Simulation summary

An N atom (bonded to 1 H at 1.03 Å and 3 Si at 1.78 to 1.84 Å; bonded to the added H; 4.0 Å into the amorphous Si4O5N2 from the interface) at interstitial H (charge +1; 4.9 Å into the amorphous Si4O5N2 from the interface) in a stack of Si₄O₅N₂-on-silicon system with (001) substrate orientation was studied in r²SCAN ΔSCF on HSE06 geometries (remark: atoms' shifts narrowly missed their lab check; one small model of the interface), where its core-level N 1s binding-energy shift (relative to the mean line inside the amorphous Si4O5N2 without the defect) equals 3.26 eV.
Within r²SCAN ΔSCF, an O-site vacancy adjacent to substitutional F on the O site in sinoite (N₂OSi₂) (charge +1, atom: N with 3 Si at 1.68 to 1.75 Å, 2.7 Å from the defect) (remark: such values missed their lab check) is found to have a core-level N 1s binding-energy shift (relative to the perfect crystal) of 1.00 eV, an initial-state part of the N 1s shift (relative to the perfect crystal) of 1.02 eV and a final-state (screening) part of the N 1s shift (relative to the perfect crystal) of -0.02 eV.
An N atom (in C2H7HfNO; bonded to 2 C and Hf, and to Hf of the surface) of the adsorbed product of the step (O)2Hf(NMe2)2* + H2O → (O)2Hf(NMe2)(OH)* + HNMe2 (earlier: Hf(NMe2)4 binds at O-H and loses NMe2 as HNMe2, then the grafted group loses NMe2 as HNMe2 to another O-H) on hydroxylated monoclinic HfO2(-111), with 2.3 terminal OH and 2.3 bridging OH per nm² (coverage 0.76 per nm²) was studied in r²SCAN ΔSCF on r²SCAN+rVV10 geometries (remark: not checked against measurements; the product may have lower forms), where its core-level N 1s binding-energy shift (relative to N bonded to 2 C and Hf in gaseous Hf(NMe2)4) equals 0.27 eV, its initial-state part of the N 1s shift (relative to N bonded to 2 C and Hf in gaseous Hf(NMe2)4) equals 1.28 eV and its final-state (screening) part of the N 1s shift (relative to N bonded to 2 C and Hf in gaseous Hf(NMe2)4) equals -1.01 eV.
An N atom (in C12H16HfN; bonded to 2 H and Hf; accepting 2 H bonds from O) of the adsorbed product of the step O-Hf(MeCp)2(OMe)* + NH3 → O-Hf(MeCp)2(NH2)* + MeOH (earlier: Hf(MeCp)2Me(OMe) binds at O-H and loses Me as CH4) on (101) face of alpha-cristobalite SiO₂ carrying 4.9 hydroxyls per square nanometre as single silanols (θ = 0.61 nm⁻²) was studied in PBEsol ΔSCF on r²SCAN+rVV10 geometries (remark: not checked against measurements; the product may have lower forms), where its core-level N 1s binding-energy shift (relative to N bonded to 3 H in gaseous NH3) equals -2.00 eV.
An N atom (bonded to N and 5 Ti of the surface) of adsorbed atomic N on bare TiN (100) substrate (θ = 0.86 nm⁻²) was studied in r²SCAN ΔSCF on r²SCAN+rVV10 geometries (remark: not checked against measurements; a bond of the surface opens), where its core-level N 1s binding-energy shift (relative to N bonded to 3 H in gaseous NH3, after adding the adsorbate-free surface's work function) equals -4.46 eV, its initial-state part of the N 1s shift (relative to N bonded to 3 H in gaseous NH3, after adding the adsorbate-free surface's work function) equals 0.81 eV and its final-state (screening) part of the N 1s shift (relative to N bonded to 3 H in gaseous NH3, after adding the adsorbate-free surface's work function) equals -5.27 eV.
Within r²SCAN ΔSCF, an N atom (bonded to 6 Ti at 2.10 to 2.20 Å; 2.9 Å from the defect's centre; 4.3 Å into the electrode from the electrode's outer plane) at O on N's site (4.3 Å into the electrode from the electrode's outer plane) in a stack of TiN(001)/m-ZrO₂(010)/TiN(001) stack with 5.5 extra O atoms per nm² (remark: atoms' shifts narrowly missed their lab check; one small model of the interface) is found to have a core-level N 1s binding-energy shift (relative to the same atom without the defect) of -0.05 eV.
An N atom (in C10H31N5Ta, which has no bond to the surface; bonded to H, 2 C and Ta) of reacted Ta(NMe2)5 (turned into C10H31N5Ta (with H from the slab, with no bond to the surface)) on H_fcc/Ru(0001) at θ_H = 1 (θ = 0.99 nm⁻²) was studied in RPBE ΔSCF on r²SCAN+rVV10 geometries (remark: not checked against measurements; other products may be lower; the hole is probably overscreened in this small cell; a charge-transfer final state, so the main line may lie higher), where its core-level N 1s binding-energy shift (relative to N bonded to 2 C and Ta in gaseous Ta(NMe2)5, the mean over its unlike such atoms, after adding the adsorbate-free surface's work function) equals 2.81 eV.
Within PBEsol ΔSCF on HSE06 geometries, an N atom (bonded to 3 Si at 1.70 to 1.81 Å; 1.7 Å from the defect's centre; 0.9 Å into the 4H-SiC from the interface) at a Si dangling bond (backed by two C and one N) (charge +1; 0.9 Å into the 4H-SiC from the interface) in a stack of SiO₂/4H-SiC(112̄0) system with nitrogen incorporation (remark: atoms' shifts narrowly missed their lab check; one small model of the interface) is found to have a core-level N 1s binding-energy shift (relative to the same atom without the defect) of 0.96 eV, an initial-state part of the N 1s shift (relative to the same atom without the defect) of 1.13 eV and a final-state (screening) part of the N 1s shift (relative to the same atom without the defect) of -0.17 eV.
An N atom (in Cl2H3HfN2; bonded to 2 H, N and Hf) of the adsorbed product of the step N-HfCl3* + N2H4 → N-HfCl2(NHNH2)* + HCl (earlier: HfCl4 binds at N-H and loses Cl as HCl) on (0001) surface of β-Si₃N₄ with NH₂ and NH coverages of 6.0 and 6.0 nm⁻² (θ = 0.67 nm⁻²) was studied in HSE06 ΔSCF on r²SCAN+rVV10 geometries (remark: not checked against measurements; the product may have lower forms), where its core-level N 1s binding-energy shift (relative to N bonded to 2 H and N in gaseous N2H4) equals -1.79 eV.
Within PBEsol ΔSCF on HSE06 geometries, an N atom (bonded to 3 Si at 1.69 to 2.14 Å; 2.7 Å from the defect's centre; 3.4 Å into the amorphous Si3N4 from the interface at the Ga face (0001) of GaN) at an N vacancy (charge -1; 3.7 Å into the amorphous Si3N4 from the interface at the Ga face (0001) of GaN) in a stack of Si₃N₄ on the polar planes of GaN (remark: atoms' shifts narrowly missed their lab check; one small model of the interface; includes a wider rearrangement of the stack; atoms move off their sites; includes this model's interface dipole; not converged with the cell's size) is found to have a core-level N 1s binding-energy shift (relative to the mean line inside the GaN without the defect) of -1.27 eV and an initial-state part of the N 1s shift (relative to the mean line inside the GaN without the defect) of -1.67 eV.
Within PBEsol ΔSCF on r²SCAN+rVV10 geometries, an N atom (in C6H18N3Si; bonded to 2 C and Si, and to Ir of the surface; one of 2 alike) of reacted SiH(NMe2)3 (split into C6H18N3Si (on Ir) and H (on Ir)) on adsorbate-free Ir(111) (θ = 0.98 nm⁻²) (remark: not checked against measurements; other products may be lower) is found to have a core-level N 1s binding-energy shift (relative to N bonded to 2 C and Si in gaseous SiH(NMe2)3, after adding the adsorbate-free surface's work function) of 0.99 eV.
Substitutional Y on the Al site in wurtzite AlN (No. 186) (charge 0, atom: N with 4 Al at 1.92 to 1.95 Å and 1 Y at 2.92 Å, 2.9 Å from the defect) was studied in r²SCAN ΔSCF (remark: such values missed their lab check), where its core-level N 1s binding-energy shift (relative to the perfect crystal) equals 0.31 eV, its initial-state part of the N 1s shift (relative to the perfect crystal) equals 0.46 eV and its final-state (screening) part of the N 1s shift (relative to the perfect crystal) equals -0.15 eV.
Within PBEsol ΔSCF on r²SCAN+rVV10 geometries, an N atom (in C6H18N3Zr; bonded to 2 C and Zr; one of 3 alike) of the adsorbed product of the step O-H* + Zr(NMe2)4 → O-Zr(NMe2)3* + HNMe2 on hydroxylated α-Al₂O₃(0001) termination with 15.3 μ-OH/nm² (θ = 0.73 nm⁻²) (remark: not checked against measurements; the product may have lower forms) is found to have a core-level N 1s binding-energy shift (relative to N bonded to 2 C and Zr in gaseous Zr(NMe2)4) of -1.46 eV.
A substitutional N dopant adjacent to a substitutional B dopant in c-Si (charge 0, atom: N with 3 Si at 1.84 Å, part of the defect) was studied in HSE06 ΔSCF on r²SCAN geometries (remark: such values missed their lab check; one k-point can split like atoms by about 0.3 eV), where its core-level N 1s binding-energy shift (relative to N on Si's site at charge -1) equals 0.69 eV.
Within PBEsol ΔSCF on r²SCAN+rVV10 geometries, an N atom (bonded to H and 2 C, and to W of the surface) of intact adsorbed pyrrole on adsorbate-free W(110) (θ = 0.88 nm⁻²) (remark: not checked against measurements) is found to have a core-level N 1s binding-energy shift (relative to N bonded to H and 2 C in gaseous pyrrole, after adding the adsorbate-free surface's work function) of -1.32 eV.
Within PBEsol ΔSCF on r²SCAN+rVV10 geometries, an N atom (in C6H18N3Ti; bonded to 2 C and Ti; one of 3 alike) of the adsorbed product of the step O-H* + Ti(NMe2)4 → O-Ti(NMe2)3* + HNMe2 on hydroxylated anatase TiO2(001), with 4.7 terminal OH per nm² (coverage 0.78 per nm²) (remark: not checked against measurements; the real surface's full reconstruction is left out; the product may have lower forms) is found to have a core-level N 1s binding-energy shift (relative to N bonded to 2 C and Ti in gaseous Ti(NMe2)4) of 0.23 eV.
An N atom (bonded to H and 2 C, and to Mo of the surface) of intact adsorbed imidazole on adsorbate-free Mo(110) (θ = 0.89 nm⁻²) was studied in r²SCAN ΔSCF on r²SCAN+rVV10 geometries (remark: not checked against measurements), where its core-level N 1s binding-energy shift (relative to N bonded to H and 2 C in gaseous imidazole, after adding the adsorbate-free surface's work function) equals -2.37 eV, its initial-state part of the N 1s shift (relative to N bonded to H and 2 C in gaseous imidazole, after adding the adsorbate-free surface's work function) equals 0.76 eV and its final-state (screening) part of the N 1s shift (relative to N bonded to H and 2 C in gaseous imidazole, after adding the adsorbate-free surface's work function) equals -3.13 eV.
Within r²SCAN ΔSCF on r²SCAN+rVV10 geometries, an N atom (in H7NSi3; bonded to 3 Si, and to Si of the surface) of reacted trisilylamine (split into H7NSi3 (on Co and Si), H (on Co) and H (on Co and Si)) on adsorbate-free (111) surface of CoSi₂ with Si/Co/Si as its top three atomic layers (θ = 0.91 nm⁻²) (remark: not checked against measurements; other products may be lower) is found to have a core-level N 1s binding-energy shift (relative to N bonded to 3 Si in gaseous SiH3(NSi2H6), after adding the adsorbate-free surface's work function) of -0.61 eV, an initial-state part of the N 1s shift (relative to N bonded to 3 Si in gaseous SiH3(NSi2H6), after adding the adsorbate-free surface's work function) of 2.06 eV and a final-state (screening) part of the N 1s shift (relative to N bonded to 3 Si in gaseous SiH3(NSi2H6), after adding the adsorbate-free surface's work function) of -2.67 eV.
An N atom (bonded to N and O) of intact adsorbed N2O on bare RuAl(110) (coverage 1.00 per nm²) was studied in RPBE ΔSCF on r²SCAN+rVV10 geometries (remark: not checked against measurements; at best metastable, as a reacted form is lower), where its core-level N 1s binding-energy shift (relative to N bonded to N and O in gaseous N2O, after adding the adsorbate-free surface's work function) equals -8.43 eV.
Within HSE06 ΔSCF, an N atom (bonded to 1 H at 1.02 Å and 3 Ga at 1.94 to 1.96 Å; 1.0 Å into the GaN from the interface at the N face (000-1) of GaN) in a stack of Al2SiO5 on GaN(0001) (remark: atoms' shifts narrowly missed their lab check; one small model of the interface) is found to have a core-level N 1s binding-energy shift (relative to the mean line inside the GaN) of 0.92 eV.
Within r²SCAN ΔSCF, an N atom (bonded to 6 Ti at 1.97 to 2.46 Å; 2.1 Å from the defect's centre; 4.0 Å into the electrode from the electrode's outer plane) at interstitial O (3.2 Å into the electrode from the electrode's outer plane) in a stack of TiN(001)/amorphous HfO₂/TiN(001) (remark: atoms' shifts narrowly missed their lab check; one small model of the interface; the stack has a lower, rebuilt form) is found to have a core-level N 1s binding-energy shift (relative to the same atom without the defect) of -0.78 eV.
An N atom (in C8H24N4Ta; bonded to 2 C and Ta, and to Ga of the surface) of the adsorbed product of the step Ta(NMe2)5 → Ta(NMe2)4* + NMe2* on clean amorphous InGaZnO₄ surface (θ = 0.86 nm⁻²) was studied in PBEsol ΔSCF on r²SCAN+rVV10 geometries (remark: not checked against measurements; one small patch, and a learned potential made the glass; the product may have lower forms), where its core-level N 1s binding-energy shift (relative to N bonded to 2 C and Ta in gaseous Ta(NMe2)5, the mean over its unlike such atoms) equals 1.37 eV.
Within r²SCAN ΔSCF on HSE06 geometries, an N atom (bonded to 1 Si at 1.84 Å, 1 Al at 1.91 Å and 2 Ga at 1.98 to 2.06 Å; 5.1 Å from the defect's centre; 0.7 Å into the Al0.25Ga0.75N from the interface at the N face (000-1) of Al0.25Ga0.75N) at an N vacancy (charge +3; 1.8 Å into the amorphous Si3N4 from the interface at the N face (000-1) of Al0.25Ga0.75N) in a stack of Si₃N₄ on the polar planes of Al₀.₂₅Ga₀.₇₅N (remark: atoms' shifts narrowly missed their lab check; one small model of the interface) is found to have a core-level N 1s binding-energy shift (relative to the mean line inside the Al0.25Ga0.75N without the defect) of 1.54 eV.
An N atom (bonded to 1 H at 1.01 Å and 2 Si at 1.69 to 1.76 Å; 1.1 Å into the amorphous Si3N4 from the interface) in a stack of Si₃N₄-on-silicon system with (111) substrate orientation was studied in PBEsol ΔSCF on HSE06 geometries (remark: atoms' shifts narrowly missed their lab check; one small model of the interface), where its core-level N 1s binding-energy shift (relative to the mean line inside the amorphous Si3N4) equals 0.12 eV, its initial-state part of the N 1s shift (relative to the mean line inside the amorphous Si3N4) equals 0.19 eV and its final-state (screening) part of the N 1s shift (relative to the mean line inside the amorphous Si3N4) equals -0.07 eV.
Within PBEsol ΔSCF on r²SCAN+rVV10 geometries, an N atom (in C9H24HfN3; bonded to 2 C and Hf) of the adsorbed product of the step O-H* + Hf(NEtMe)4 → O-Hf(NEtMe)3* + HNEtMe on hydroxylated m-ZrO₂(1̄11) slab with 4.5 bridge-bonded OH per nm² of surface (θ = 0.75 nm⁻²) (remark: not checked against measurements; the product may have lower forms) is found to have a core-level N 1s binding-energy shift (relative to N bonded to 2 C and Hf in gaseous Hf(NEtMe)4) of -0.67 eV.
Within HSE06 ΔSCF on r²SCAN+rVV10 geometries, an N atom (in C9H24HfN3; bonded to 2 C and Hf; one of 3 alike) of the adsorbed product of the step Si-H* + Hf(NEtMe)4 → Si-Hf(NEtMe)3* + HNEtMe on Si₀.₅Ge₀.₅(100)-(2×1) with the dangling bond of every dimer atom saturated by one H (θ = 0.82 nm⁻²) (remark: not checked against measurements; one random arrangement of the alloy; the product may have lower forms) is found to have a core-level N 1s binding-energy shift (relative to N bonded to 2 C and Hf in gaseous Hf(NEtMe)4) of -0.12 eV.